Compound	Symmetry	Functional	Result
rhombohedral Hf<sub>2</sub>V<sub>3</sub>Ga	No. 166	r²SCAN	Hf 5d partial density of states at the Fermi level per eV per Hf atom 1.29; V 3d partial density of states at the Fermi level per eV per V atom 1.01; Ga 4s partial density of states at the Fermi level per eV per Ga atom 0.035; Ga 4p partial density of states at the Fermi level per eV per Ga atom 0.22
Cs2ZnGe2O6	C2221	r²SCAN	electron DOS effective mass 0.39 m₀; effective DOS N<sub>c</sub> (T = 300 K) 6.1e+18 cm⁻³; energy separation to the next conduction band 1.27 eV; hole effective mass m<sub>p</sub>* 9.3 m₀; hole DOS effective mass 10 m₀; effective density of states at the valence band edge at 300 K 7.9e+20 cm⁻³
triclinic La<sub>4</sub>Ni<sub>3</sub>FeO<sub>12</sub>	No. 2	r²SCAN+U	⟨V<sub>Bader</sub>⟩(La) 17.1 Å^3; ⟨V<sub>Bader</sub>⟩(Ni) 7.3 Å^3; ⟨V<sub>Bader</sub>⟩(Fe) 6.7 Å^3; ⟨V<sub>Bader</sub>⟩(O) 11.2 Å^3
monoclinic Cs<sub>2</sub>Ni<sub>3</sub>PuF<sub>12</sub>	No. 12	r²SCAN+U	cesium electric field gradient (V<sub>zz</sub>) -1.06 ×10²¹ V/m²; EFG asymmetry parameter η at the Cs site 0.60; modulus of the cesium nuclear quadrupole coupling e²Qq/h 0.088 MHz; position of the highest-frequency peak in the cesium NQR spectrum 0.018 MHz